First-principles data

compound  method  spacing [Å]
interface between Ru (0001) and BaWO4 (001)  r2SCAN+rVV10  1.67
Ir(001) on MoO3(100) (molybdite structure)  r2SCAN+rVV10  1.87
Hf(0001) on HfO2(001) (tetragonal zirconia structure)  r2SCAN+rVV10  1.45
Au(111) on LiF(001) (rock salt structure)  r2SCAN+rVV10  3.04
interface between Ag (111) and baddeleyite-type ZrO2 (001)  r2SCAN+rVV10  2.11
Re(0001) on Ga2O3(01−12) (corundum structure)  r2SCAN+rVV10  1.36
interface between TiAl (101) and Sr-terminated SrHfO3 (010)  r2SCAN+rVV10  2.34
interface between Ag (111) and corundum-type In2O3 (01−12)  r2SCAN+rVV10  2.21
interface between Bi (0001) and LaScO3 (100)  r2SCAN+rVV10  2.59
interface between Ir (111) and LaAlO3 (11−20)  r2SCAN+rVV10  2.03
interface between Rh (001) and BeO (10−10)  r2SCAN+rVV10  2.23
In(101) on Al2O3(0001) (corundum structure)  r2SCAN+rVV10  2.44
interface between Ag (111) and La2SiO5 (−101)  r2SCAN+rVV10  2.16
interface between Ru (0001) and corundum-type In2O3 (11−20)  r2SCAN+rVV10  1.48
Zn(0001) on MgWO4(010) (wolframite structure)  r2SCAN+rVV10  2.69
interface between Ru (0001) and SnO2 (110)  r2SCAN+rVV10  1.72
Zn(0001) on BeAl2O4(100) (olivine structure)  r2SCAN+rVV10  1.96
interface between CuAu (101) and Ta2O5 (100)  r2SCAN+rVV10  2.11
interface between Ni (111) and Y2O3 (110)  r2SCAN+rVV10  2.21
interface between Bi (0001) and LaOBr (001)  r2SCAN+rVV10  3.13
interface between Ni (111) and rutile-type SiO2 (110)  r2SCAN+rVV10  1.81
interface between Ni (111) and PbF2 (111)  r2SCAN+rVV10  2.04
Bi(0001) on Mg-ended KMgF3(001) (cubic perovskite structure)  r2SCAN+rVV10  3.34
interface between Co (0001) and Y2Si2O7 (110)  r2SCAN+rVV10  2.17